Calculated properties

1. Ti6V2Mo (P-1): r2SCAN quadrupole coupling size (Mo) 5.26 MHz, highest NQR line (Mo) 1.47 MHz
2. Zr2Mo3Ir (P63/mmc): r2SCAN mean Bader charge (Zr) 1.53 e, mean Bader charge (Mo) -0.35 e, mean Bader charge (Ir) -1.99 e
3. calcium hafnate (Cmcm): r2SCAN shifted to the HSE06 gap refractive index at long wavelengths 1.95, electronic permittivity 3.82, refractive index at 589 nm 1.99, birefringence at long wavelengths 0.014, birefringence at 589 nm 0.016, Abbe number 44
4. ScCu₂Al₂ (I4/mmm): r2SCAN interband ε2 (3 eV) 13, interband ε2 (5 eV) 9.3